Mn3Ta (P3m1) by DFT-r2SCAN -> magnetovolume expansion 13.71 %, magnetic deformation parameter (ΣM) 2.78 %
GeMn8 (Fmmm) by DFT-r2SCAN -> magnetovolume expansion 37.30 %, magnetic deformation parameter (ΣM) 7.66 %
Cu2Ga2Mn4N (P4/mmm) by DFT-r2SCAN -> magnetovolume expansion 14.79 %, magnetic deformation parameter (ΣM) 3.28 %
CrIr3 (Pm-3m) by DFT-r2SCAN -> magnetovolume expansion 1.89 %, magnetic deformation parameter (ΣM) 0.36 %